F at the Σ5 (210)[001] symmetric tilt grain boundary in bcc Mo, one solute atom per 0.89 nm² by GGA-PBEsol (remark: only its sign in r2SCAN was checked against measurements) => ΔW_sep per solute atom (Rice-Wang), as-cleaved solute site, negative for embrittlement -2.59 eV
H at the Σ13 (510)[001] symmetric tilt grain boundary in fcc Cu, one solute atom per 0.98 nm² by RPBE (remark: only its sign in r2SCAN was checked against measurements) => ΔW_sep per solute atom (Rice-Wang), as-cleaved solute site, negative for embrittlement -0.31 eV